Simulation summary

1. (100) monoclinic Pd5Ni7 surface (C2/m), d_slab = 17.5 Å: DFT-r2SCAN density of states within about 0.2 eV of the Fermi energy 0.875 states/eV per atom, spin polarisation of the electronic states near the Fermi level -69.84 %, maximum atom-resolved spin moment 1.127 μ_B